Computed values

Y2FeSn2 (C2/m) by DFT (r2SCAN) => n(Y 4d) per atom summed over filled states 2.1, yttrium 4d band centre (filled states only, Fermi level at zero) -1.98 eV, n(Fe 3d) per atom summed over filled states 6.7, iron 3d band centre (filled states only, Fermi level at zero) -2.59 eV, n(Sn 5s) per atom summed over filled states 1.4, tin 5s band centre (filled states only, Fermi level at zero) -7.87 eV